At the r²SCAN+rVV10 level, a shorted capacitor of polar (Pca21) Hf0.5Zr0.5O2 (111) between Pt(111) electrodes (6 cation planes thick, ordered alloy, fcc Pt strained to fit the film, abrupt single-domain model, polarization counted from cubic fluorite, with 1/2 O added for each outermost cation at its top interface, polarized toward the top interface, at the interface that the polarization points away from) (remark: not checked against measurements; an electrode reconstructed; the film became distorted at an interface) shows an areal density of contacts from the film's O to the electrode's Pt of 6.6 per nm², a shortest length of contacts from the film's O to the electrode's Pt of 2.00 Å, a mean length of contacts from the film's O to the electrode's Pt of 2.08 Å, an areal density of contacts from the film's Hf to the electrode's Pt of 13.3 per nm², a shortest length of contacts from the film's Hf to the electrode's Pt of 3.09 Å and a mean length of contacts from the film's Hf to the electrode's Pt of 3.46 Å.